Calculations on a V_O–F complex near the interface of SiO2 with Si(001), model 3 (0.4 Å into the amorphous SiO2 from interface 1) with HISS (remark: one site in one model; the passivant doesn't stay bonded at the defect; its rebonding leaves an atom further out short of a bond; its depth differs with its charge; the same calculation in HSE06 missed its lab check) yield a transition level above valence band of Si (+1/0) of 0.66 eV.